DFT results

Ag₂In₂S₅Zn (space group Cm) / derived from AMSET without the carriers' screening of phonons (r2SCAN's bands fitted to HSE06's, with spin-orbit coupling), and from the phonons' Boltzmann equation (r2SCAN) / figure of merit zT at 900 K and optimal electron doping, with κl scaled from its 300 K value 0.71
IrLaO₃ (space group Pnma) / derived from AMSET without the carriers' screening of phonons (r2SCAN's bands fitted to HSE06's, with spin-orbit coupling), and from the phonons' Boltzmann equation (r2SCAN) / figure of merit zT at 900 K and optimal electron doping, with κl scaled from its 300 K value 0.36
GaS₃Sc (space group Cmc2₁) / derived from AMSET without the carriers' screening of phonons (r2SCAN's bands fitted to HSE06's, with spin-orbit coupling), and from the phonons' Boltzmann equation (r2SCAN+rVV10) / figure of merit zT at 900 K and optimal electron doping, with κl scaled from its 300 K value 0.274
Cs₂Se₃Sn (space group C2/m) / derived from AMSET without the carriers' screening of phonons (r2SCAN's bands fitted to HSE06's, with spin-orbit coupling), and from the phonons' Boltzmann equation (r2SCAN+rVV10) / figure of merit zT at 900 K and optimal electron doping, with κl scaled from its 300 K value 0.532
ordered MgTe₀.₂₅Se₀.₇₅ (space group Pmn2₁), temperature: 900, bands: hse06, carriers: electrons, doping: 19 / derived from AMSET without the carriers' screening of phonons (r2SCAN's bands fitted to HSE06's, with spin-orbit coupling), and from the phonons' Boltzmann equation (r2SCAN+rVV10) / figure of merit zT at 900 K and optimal electron doping, with κl scaled from its 300 K value 0.124
chalcopyrite BeGeP₂ / derived from AMSET without the carriers' screening of phonons (r2SCAN's bands fitted to HSE06's, with spin-orbit coupling), and from the phonons' Boltzmann equation (r2SCAN+rVV10) / figure of merit zT at 900 K and optimal electron doping, with κl scaled from its 300 K value 0.229
CaFe2O4-type O₄SrY₂ / derived from AMSET without the carriers' screening of phonons (r2SCAN's bands fitted to HSE06's, with spin-orbit coupling), and from the phonons' Boltzmann equation (r2SCAN) / figure of merit zT at 900 K and optimal electron doping, with κl scaled from its 300 K value 0.109
Ag2MgGeS4 (space group Pc), temperature: 300 / derived from AMSET without the carriers' screening of phonons (r2SCAN's bands fitted to HSE06's, with spin-orbit coupling), and from the phonons' Boltzmann equation (r2SCAN) / figure of merit zT at 900 K and optimal electron doping, with κl scaled from its 300 K value 0.92
As₄Cu₂Mg₃O₁₆ (space group P1) / derived from AMSET without the carriers' screening of phonons (r2SCAN's bands fitted to HSE06's, with spin-orbit coupling), and from the phonons' Boltzmann equation (r2SCAN+U) / figure of merit zT at 900 K and optimal electron doping, with κl scaled from its 300 K value 0.0369
rocksalt SrTe / derived from AMSET without the carriers' screening of phonons (r2SCAN's bands fitted to HSE06's, with spin-orbit coupling), and from the phonons' Boltzmann equation (r2SCAN+rVV10) / figure of merit zT at 900 K and optimal electron doping, with κl scaled from its 300 K value 0.314
Mg2GaSbO6 (space group R3) / derived from AMSET without the carriers' screening of phonons (r2SCAN's bands fitted to HSE06's, with spin-orbit coupling), and from the phonons' Boltzmann equation (r2SCAN) / figure of merit zT at 900 K and optimal electron doping, with κl scaled from its 300 K value 0.0485
Mg14CdZnO16 (space group P4/mmm) / derived from AMSET without the carriers' screening of phonons (r2SCAN's bands fitted to HSE06's, with spin-orbit coupling), and from the phonons' Boltzmann equation (r2SCAN) / figure of merit zT at 900 K and optimal electron doping, with κl scaled from its 300 K value 0.0353
AgBa₂O₄Sc (space group P4/mmm) / derived from AMSET without the carriers' screening of phonons (r2SCAN's bands fitted to HSE06's, with spin-orbit coupling), and from the phonons' Boltzmann equation (r2SCAN) / figure of merit zT at 900 K and optimal electron doping, with κl scaled from its 300 K value 0.248
BKMgO₃ (space group P2₁3) / derived from AMSET without the carriers' screening of phonons (r2SCAN's bands fitted to HSE06's, with spin-orbit coupling), and from the phonons' Boltzmann equation (r2SCAN) / figure of merit zT at 900 K and optimal electron doping, with κl scaled from its 300 K value 0.145
BeMgSe₂ (space group I4̄2d) / derived from AMSET without the carriers' screening of phonons (r2SCAN's bands fitted to HSE06's, with spin-orbit coupling), and from the phonons' Boltzmann equation (r2SCAN+rVV10) / figure of merit zT at 900 K and optimal electron doping, with κl scaled from its 300 K value 0.129
As₄Be₂GePb (space group I4̄) / derived from AMSET without the carriers' screening of phonons (r2SCAN's bands fitted to HSE06's, with spin-orbit coupling), and from the phonons' Boltzmann equation (r2SCAN) / figure of merit zT at 900 K and optimal electron doping, with κl scaled from its 300 K value 0.338
ordered Mg₀.₈Cd₀.₂Se (space group P3m1) / derived from AMSET without the carriers' screening of phonons (r2SCAN's bands fitted to HSE06's, with spin-orbit coupling), and from the phonons' Boltzmann equation (r2SCAN) / figure of merit zT at 900 K and optimal electron doping, with κl scaled from its 300 K value 0.076
InRbTe₂ (space group I4/mcm) / derived from AMSET without the carriers' screening of phonons (r2SCAN's bands fitted to HSE06's, with spin-orbit coupling), and from the phonons' Boltzmann equation (r2SCAN+rVV10) / figure of merit zT at 900 K and optimal electron doping, with κl scaled from its 300 K value 1.016
BiInS₃ (space group P2₁/m) / derived from AMSET without the carriers' screening of phonons (r2SCAN's bands fitted to HSE06's, with spin-orbit coupling), and from the phonons' Boltzmann equation (r2SCAN+rVV10) / figure of merit zT at 900 K and optimal electron doping, with κl scaled from its 300 K value 0.341
chalcopyrite LiGaTe2 (space group I-42d) / derived from AMSET without the carriers' screening of phonons (r2SCAN's bands fitted to HSE06's, with spin-orbit coupling), and from the phonons' Boltzmann equation (r2SCAN+rVV10) / figure of merit zT at 900 K and optimal electron doping, with κl scaled from its 300 K value 0.67
Cs₂GeSe₃ (space group C2/m) / derived from AMSET without the carriers' screening of phonons (r2SCAN's bands fitted to HSE06's, with spin-orbit coupling), and from the phonons' Boltzmann equation (r2SCAN+rVV10) / figure of merit zT at 900 K and optimal electron doping, with κl scaled from its 300 K value 0.188
BaGe₂O₅ (space group Cmce) / derived from AMSET without the carriers' screening of phonons (r2SCAN's bands fitted to HSE06's, with spin-orbit coupling), and from the phonons' Boltzmann equation (r2SCAN) / figure of merit zT at 900 K and optimal electron doping, with κl scaled from its 300 K value 0.104
MgCd2Se3 (space group Imm2) / derived from AMSET without the carriers' screening of phonons (r2SCAN's bands fitted to HSE06's, with spin-orbit coupling), and from the phonons' Boltzmann equation (r2SCAN+rVV10) / figure of merit zT at 900 K and optimal electron doping, with κl scaled from its 300 K value 0.252
WTeSe (space group P-3m1) / derived from AMSET without the carriers' screening of phonons (r2SCAN's bands fitted to HSE06's, with spin-orbit coupling), and from the phonons' Boltzmann equation (r2SCAN+rVV10) / figure of merit zT at 900 K and optimal electron doping, with κl scaled from its 300 K value 0.82